Sc2Pt4ZnCd in Cmmm by WC (remark: doubtful: it includes the strain energy of another functional's geometry) -> mixing energy relative to ScPt2Zn and ScPt2Cd in the I4/mmm structure 8.199 meV/atom